DFT results

crystal & symmetry & case & method & result & observed \\
\hline
LiGaSe2 & I-42d & - & r2SCAN+rVV10 & mass density 4.24 g/cm3; energy relative to the most stable decomposition products -75 meV atom⁻¹; crystal binding energy relative to isolated atoms 3.56 eV/atom & LiGaSe2 (Pna21): density 4.24 g/cm³ (single crystal, calculated from X-ray cell) \\
hafnium pyroarsenate (HfAs$_{2}$O$_{7}$) & No. 14 & - & r2SCAN & E$_{f}$ -2.08 eV/atom & - \\
K$_{2}$TaNbO$_{6}$ & No. 123 & - & HSE06 & net magnetization 0.00 μB/atom & - \\
PtGe$_{11}$O$_{24}$ & No. 15 & - & r2SCANh & V/N 9.2 Å³/atom & - \\
Cu$_{6}$Ge & No. 166 & (0001) facet & r2SCAN & E$_{vac}$ − E$_{F}$ 4.77 eV & - \\
Mg$_{5}$Ga$_{6}$O$_{14}$ & No. 36 & - & r2SCAN & mass density 4.13 g/cm3; energy relative to the most stable decomposition products 136 meV atom⁻¹; crystal binding energy relative to isolated atoms 4.96 eV/atom & - \\
ThCr2Si2-type LaNi$_{2}$As$_{2}$ & - & - & r2SCAN & E$_{f}$ -0.90 eV/atom & - \\
CaSc$_{7}$V$_{7}$O$_{28}$(SO$_{4}$) & No. 8 & - & HSE06 & net magnetization 0.00 μB/atom & - \\
Ti$_{20}$Ga$_{7}$Sn$_{8}$ & No. 63 & - & r2SCAN & E$_{f}$ -0.47 eV/atom & - \\
CaY$_{15}$In$_{15}$SiO$_{48}$ & No. 1 & - & HSE06 & V/N 12.7 Å³/atom & - \\
Cu$_{16}$PdIn$_{8}$Al$_{8}$S$_{31}$ & No. 1 & - & r2SCANh & net magnetization 0.00 μB/atom & - \\
BaAc$_{5}$Sb$_{2}$TeS$_{3}$ & No. 123 & (001) facet & r2SCAN+rVV10 & surface energy 0.61 J/m2 & - \\